DFT results

| Formula | Symmetry | Case | Theory | Remark | Result |
|---|---|---|---|---|---|
| aqueous cleavage of the In-N bond of [In(OH)3-NH2]⁻ (a cluster model of InN in an alkali) by acid hydrolysis with H3O⁺ | - | hydrolysis reaction, 3 additional explicit waters, etchant concentration 1 mol/L | LC-ωPBE-D3(BJ)/SMD//B3LYP-D4 | this method missed its lab check; the change with temperature is unreliable; the metal has fewer neighbors than in many solids, so may react far more easily than its film; the metal may hold too few waters; ωB97M-V's barriers on metals are below measured ones | per-bond log10 TST rate (rate in s⁻¹) for 1 M etchant at T = 80 °C 6.3; per-bond log10 TST rate (rate in s⁻¹) for 1 M etchant at T = 160 °C 7.5 |
| aqueous [AsO2(C2H3O2)(OH)]⁻ | - | distorted tetrahedral, singlet, ligand bound by 1 carboxyl O; ligand, in any protonation state: acetate | B3LYP-D4/C-PCM with no outer waters | - | arsenic–carboxyl oxygen bond length 1.859 angstrom; As–O(oxo) bond distance 1.652 angstrom; As–OH distance 1.770 angstrom |
| gas-phase reaction GaCl2(NHtBu) → GaCl2 + NHtBu | - | - | r2SCAN-D4//PBE0-D3(BJ) | not checked against measurements | ΔH_diss(298 K) of the bond 312.5 kJ mol⁻¹ |
| In-Ga-Zn oxide (amorphous, 2:1:2 metal atomic ratio) | - | O atom (neighbours In at 2.09 Å (which has 5 O), In at 2.12 Å (4 O), In at 2.23 Å (6 O), In at 2.47 Å (7 O); 2.52 Å from the defect) at an O vacancy (charge 0; the missing O was bonded to 3 In; nearest metals In at 1.8 Å, In at 1.9 Å, In at 2.5 Å, In at 3.2 Å and Zn at 3.5 Å), broadening width 1 eV, energies corrected to reproduce the experimental peak in ZnO | r2SCAN with half a core hole | such values missed their lab check; a learned potential made the glass | leading-edge position of the O K-edge XAS at σ_abs = 0.25 Mb 531.02 eV; O K-edge XAS centroid (528–548 eV) 538.15 eV; 1st peak energy in O K-XANES (of 3 peaks) 533.7 eV; position of the 2nd of 3 oxygen K-edge absorption peaks 538.5 eV; energy of the 3rd of 3 absorption maxima at the oxygen K edge 542.9 eV |
| rutile SnO2 | - | Y replacing Sn, defects of charge -1 at 1 × 10²⁰ cm⁻³, no scattering by free electrons or holes | HSE06 (partly with r2SCAN force constants) + T-matrix and Boltzmann transport | the same calculation in r2SCAN missed its lab check on dopants that give free carriers | average phonon-defect scattering rate at 1.5 THz due to the mass difference only 0.051 ns⁻¹; average phonon-defect scattering rate at 2 THz due to the mass difference only 0.18 ns⁻¹; average phonon-defect scattering rate at 3 THz due to the mass difference only 1.4 ns⁻¹; average phonon-defect scattering rate at 4 THz due to the mass difference only 8.8 ns⁻¹; average phonon-defect scattering rate at 6 THz due to the mass difference only 13 ns⁻¹; average phonon-defect scattering rate at 8 THz due to the mass difference only 7.6 ns⁻¹ |
| Sc-doped polar orthorhombic Hf0.5Zr0.5O2 (Pca2₁) with Sc on 6.25% of cation sites and charge-compensating vacancies on 1.56% of O sites | - | (001) film, -3% biaxial strain, one Hf15Zr15Sc2O63 SQS | PBEsol | not checked against measurements | unit-cell edge length a 5.076 angstrom; unit-cell dimension along the b axis 4.883 angstrom; unit-cell parameter c 5.174 angstrom |
| the reaction Rh(CH3)F5* + H* → RhF5* + CH4* on Rh(111) | - | - | rev-vdW-DF2 | this method missed its lab check; the saddle is only one stage's, and another may be higher; a much lower path may exist; DFT didn't follow the whole path | ETS − EIS, with the reactants adsorbed separately as the initial state 1.22 eV |
| transition state of the gas-phase protolysis Ir(acac)(CO)2 + HI → IrI(CO)2 + Hacac | - | singlet path; Hacac: acetylacetone (enol), acac: acetylacetonate | ωB97X-D3(BJ) | - | interatomic distance R(Ir-O) of the cleaving bond 2.08 angstrom; Mayer bond order (MBO) of the Ir–O bond being broken 0.65; interatomic distance R(H-I) of the cleaving bond 2.03 angstrom; Mayer bond order (MBO) of the H–I bond being broken 0.43; Ir···I separation in the nascent bond 3.24 angstrom; Mayer bond index for the forming Ir-I bond 0.28 |
| low-density a-InGaZnO4 model with ρ = 5.53 g·cm⁻³ | - | O atom (bonded to 1 In and 2 Ga; 2.57 Å from the defect) at an O vacancy holding one H (charge -1; as H on metal; the missing O was bonded to 1 In, 2 Ga and 1 Zn; nearest metals Ga at 1.8 Å, In at 2.5 Å, Ga at 2.5 Å, Zn at 2.7 Å and Zn at 2.9 Å) | r2SCAN | not checked against measurements; a learned potential made the glass; it may ionize in a larger cell; metals trap two of the electrons, and in HSE06 such forms are almost never as stable as charge +1; includes a lasting rearrangement of the glass; without the cell's charged background, about 0.2 eV higher per unit of positive charge; with the core hole its sign may differ | initial-state ΔBE(O 1s) vs. the O mean in the defect-free film 0.38 eV; O 1s BE shift (initial state only, same atom, defective minus pristine) 0.13 eV |
| Cu at the Mo(001)/TiN(001) coincidence interface | - | 1 solute per 0.79 nm², 8:9 surface unit cell match, twist angle 45°, TiN strain -0.7% and -0.7% | r2SCAN | not checked against measurements; an idealized interface, with no sites tried inside the TiN | min E_seg vs. substitutional solute in bulk Mo (E_seg < 0: segregation favored) -2.33 eV |
| aqueous conversion of [Ru(C10H12N2O8)(H2O)]⁻ (octahedral, doublet, ligand bound by 2 amine N and 3 carboxyl O) to [Ru(C10H12N2O8)]⁻ (octahedral, doublet, ligand bound by 2 amine N and 4 carboxyl O) | - | balanced by liquid water; ligand, in any protonation state: ethylenediaminetetraacetate | PBE0-D3(BJ)/SMD//B3LYP-D4 with no outer waters | not checked against measurements | change in standard Gibbs free energy at 25 °C -14.4 kJ mol⁻¹ |
| monoclinic HfO2 | P21/c | interstitial Br, in the lowest form on its migration path | PBEsol | a rival form or path lies close; not checked against measurements | lowest principal value of the force dipole tensor at defect charge q = +1, Fermi level at the top of the valence band (positive when it dilates the crystal) 10.7 eV; P2 (principal elastic dipole components ordered P1 ≤ P2 ≤ P3, positive = expansive), q = +1, EF = E_VBM 20.8 eV; largest principal value of the elastic dipole tensor in charge state +1 with the Fermi level at the VBM (positive for lattice expansion) 37.9 eV |
| the gas-phase dissociative electron attachment e⁻ + MoCpH2 → MoH2⁻ + Cp | - | - | PBE0-D3(BJ)//ωB97X-D3(BJ) | not checked against measurements | 0 K thermochemical threshold energy 2.37 eV |
| CH2CCH2 adsorbed on Mo(321) | - | - | detailed balance with unit sticking on rev-vdW-DF2 | this method missed its lab check on binding energies | common logarithm of the desorption rate coefficient k_des in s⁻¹ at 200 °C -15.0; common logarithm of the desorption rate coefficient k_des in s⁻¹ at 300 °C -9.3; common logarithm of the desorption rate coefficient k_des in s⁻¹ at 400 °C -5.3 |
| the gas-phase ion-pair formation e⁻ + GeCl3(StBu) → GeCl2(StBu)⁺ + Cl⁻ + e⁻ | - | - | PBE0-D3(BJ)//ωB97X-D3(BJ) | not checked against measurements | 0 K thermochemical threshold energy 7.54 eV |
| ε-AuSn2 | - | relaxed using the r2SCAN functional, a the shortest axis and c the longest | r2SCAN + Boltzmann transport with a constant mean free path | not checked against measurements | three-axis average of the transverse orbital MR at a field-mean free path product of 100 T nm 7.1 %; three-axis average of the transverse orbital MR at a field-mean free path product of 1000 T nm 140 %; orbital Δρ/ρ (B ∥ I, three-axis average, Bℓ = 100 T nm) 3.1 %; orbital Δρ/ρ (B ∥ I, three-axis average, Bℓ = 1000 T nm) 35 % |
| H/Ge(111) at a coverage of one H on every top-layer Ge atom | - | etch step (*Ge)3GeH + HF(g) + NH3(g) → (*Ge)3GeF + H2(g) + NH3(g) (HF replacing H, with NH3 as the proton's relay), 1.25 nm² surface cell | HSE06-D3(BJ)//r2SCAN+rVV10 | r2SCAN+rVV10 missed its lab check on barriers | activation energy Ea with respect to the adsorbed reactant state 1.38 eV; transition-state energy relative to the separated reactants 0.56 eV; Ea,rev (from adsorbed products) 1.08 eV |
| wurtzite ZnS with Ca on 16.7% of the cation sites | - | stress-free, one quasi-random Zn40Ca8S48 cell, single domain | r2SCAN+rVV10 | not checked against measurements | piezoelectric stress coefficient e31 -0.29 C m⁻²; piezoelectric stress coefficient e15 -0.17 C m⁻²; effective e31 of a clamped film -0.79 C m⁻² |
| SnF4(001) surface | - | reaction Sn(CH3)* + F* + CH4(g) → Sn(CH3)2* + HF(g) at a top Sn atom (originally bonded to 6 F), 1.65 nm² surface cell | ωB97M-V//r2SCAN+rVV10 | not checked against measurements; a state may be metastable | reaction energy of ligand uptake 1.92 eV |
| Ti in fcc Ir (at the Σ3 (111)[1-10] coherent twin STGB) | - | on Ir sites, solute coverage 5.21 atoms/nm² | r2SCAN + Landauer transport | this method missed its lab check on pure metals' clean boundaries; may not be converged | solute-induced increase in specific grain boundary resistance 0.272 fΩ m²; areal resistance 0.369 fΩ m²; electron reflection coefficient R (mean) 41.2 %; areal Landauer conductance 1.115 ×10¹⁵ S/m² |
| amorphous SiO2 film surface with an areal OH density of 4.1/nm² | - | reaction [C5H9O2]* + HfCl4 → Cl* + [C5H9O2]HfCl3 at a full inhibitor layer of pivalic acid (bound by tBuCOOH + OH* → C5H9O2* + H2O; 2.8 per nm²), 1.45 nm² supercell | HSE06-D3(BJ)//r2SCAN+rVV10 | not checked against measurements; a higher saddle may lie on the way; one patch of a glass that a learned potential made; the slab has a lower form | transition-state energy relative to the separated reactants 0.04 eV; reaction barrier from the adsorbed state 1.20 eV |
| TiSi2 | Cmcm | off-center N_Si, Si (4c), 1NN: Si, 2.51 Å | RPBE + defect scattering theory | not checked against measurements; another form has nearly the same energy | isotropic average of the dilute-limit defect resistivity per at.% 106 μΩ cm per at.% |
| the gas-phase dissociative ionization e⁻ + MoO2Cl2(py) → MoO2Cl(py)⁺ + Cl + 2 e⁻ | - | py: pyridine | r2SCAN-D4//ωB97X-D3(BJ) | not checked against measurements | 0 K thermochemical threshold energy 10.23 eV |
| clean (111) surface of copper | - | reaction AlMe3 → C3H8Al* + H* (by C-H scission; AlMe3 = trimethylaluminium) at a full inhibitor layer of acetic acid (bound by AcOH → C2H3O2* + ½ H2; 6.7 per nm²), less one molecule per cell,, 1.48 nm² supercell, gas pressure 10 Pa | transition-state theory on optB88-vdW//r2SCAN+rVV10 | not checked against measurements; assumes that the H is carried off; the inhibitors move aside, over an unknown barrier; with estimated vibrations | log10 of the net turnover frequency in s⁻¹ at 150 °C, neglecting competing reactions -6.7; log10 of the net turnover frequency in s⁻¹ at 250 °C, neglecting competing reactions -5.5; log10 of the net turnover frequency in s⁻¹ at 350 °C, neglecting competing reactions -4.6 |
| amorphous In-Ga oxide (In:Ga = 1:2) | - | O atom (bonded to 2 In and 2 Ga; 3.62 Å from the defect) at interstitial H (charge +1; as a hydroxyl; nearest metals Ga at 2.3 Å, In at 2.5 Å, Ga at 2.7 Å, Ga at 2.8 Å and In at 3.1 Å) | HSE06 on r2SCAN geometries | such values missed their lab check; a learned potential made the glass | ¹⁷O quadrupolar coupling constant C_Q 2.56 MHz |
| binding of H4SiO4 to [ReO3(OH)(H2O)] in water to give [ReO3(H3SiO4)(H2O)2] | - | ligand, in any protonation state: silicate | DLPNO-CCSD(T)/CBS//B3LYP-D4 plus ωB97M-V/SMD solvation with no outer waters | not checked against measurements, and ωB97M-V/SMD's mean absolute error on binding constants is 8.1 log units | log K at 25 °C -2.9 |
| zinc-blende Si0.5Ge0.5 | - | Si vacancy next to B replacing Si, chemically ordered alloy, most stable configuration at every charge state | r2SCAN | the spin is unsure; not checked against measurements | (0/-) CTL above the VBM 0.24 eV; linear pressure coefficient of ε(0/-1) − E_VBM -7 meV/GPa; pressure coefficient of the depth of the (0/-1) charge transition level below the conduction band edge -10 meV/GPa |
| RuAl | Pm-3m | neutral Ru vacancy, removed Ru referred to the pure element | PBEsol on rescaled r2SCAN geometries | not checked against measurements | formation enthalpy 1.77 eV |
| otherwise Cl-covered Si(001)-2×1 | - | reaction SiH2Br2(g) → SiH2Br* + Br* (dissociative adsorption) at the two atoms of one dimer (bare Si and bare Si), 2.36 nm² cell | r2SCAN+rVV10 | - | ZPE contribution to Ea (from the adsorbed state) -0.01 eV; ΔZPE‡ relative to the separated reactants 0.00 eV; ZPE contribution to the adsorption energy of the intact reactant 0.01 eV; zero-point correction to the reaction energy (from the separated reactants to the product) 0.04 eV |
| As dangling bond (backed by one Al, one Ga and one In) with added H near the interface of Al2O3 on As-terminated In0.5Ga0.5As(001) | - | 0.8 Å deep in In0.5Ga0.5As, measured from interface 2, its As-terminated (001) bottom face adjoining Al2O3 | HSE06 | one site in one model; a lower structure may be missing; not checked against measurements | H removal energy referenced to the free atom at EF = Ev + Eg of In0.5Ga0.5As (positive if bound) 2.42 eV |
| gaseous ZnH(OH) | - | name: hydrido(hydroxo)zinc | PBE0-D3(BJ)//ωB97X-D3(BJ) | not checked against measurements | vertical ionization energy 10.88 eV; first adiabatic ionization energy 10.54 eV |
| decomposition of adsorbed PF to F and P adatoms over nickel-terminated delta-Ni2Si(100) (lattice constants ordered b < a < c) | - | - | harmonic transition-state theory on RPBE//rev-vdW-DF2 | the surface itself rearranges | log10 of the reverse reaction rate per site in s⁻¹ at unit coverages and 300 °C 0.3 |